DFT results

the lanthanum iridium oxide LaIrO$_{5}$ [P$\bar{1}$] was studied in DFT (r2SCAN), where its elastic modulus c$_{24}$ equals 19.1 GPa, its elastic modulus c$_{25}$ equals -12.2 GPa, its elastic modulus c$_{26}$ equals -42.1 GPa, its elastic modulus c$_{34}$ equals 39.9 GPa, its elastic modulus c$_{35}$ equals 40.0 GPa and its elastic modulus c$_{36}$ equals -14.9 GPa.
the thallium manganese indium chloride TlMn$_{2}$In$_{2}$Cl$_{7}$ [C2/m] was studied in r2SCAN+U+rVV10 shifted to the HSE06 gap, where its real part of the refractive index for E ∥ b at 589 nm equals 2.08, its refractive index at 589 nm nearly normal to the bc plane equals 2.09 and its refractive index (589 nm, 7° from c) equals 2.11.
the strontium cerium hafnium oxide Sr$_{2}$CeHfO$_{6}$ [P2$_{1}$/c] was studied in r2SCAN+SOC, where its SOC-induced valence-band spin splitting equals 0.00 meV, its coefficient α of the SOC-induced valence-band spin splitting equals 0.00 eV Å, its magnitude of the conduction-band spin splitting equals 0.00 meV and its conduction band spin splitting parameter α$_{c}$ equals 0.00 eV Å.
Within hybrid DFT (HSE06), Sr4AmTi5O15 [C2/m] is found to have a size of the largest magnetic moment inside any americium atomic sphere of 6.30 μ_B.